PBEsol predicts that SrPbMgMoO6 [I-4] (remark: doubtful: the cell and its end members may not have kept one structure) has a mixing enthalpy with respect to I4/m Sr2MgMoO6 and I4/m Pb2MgMoO6 of -1.672 meV atom⁻¹.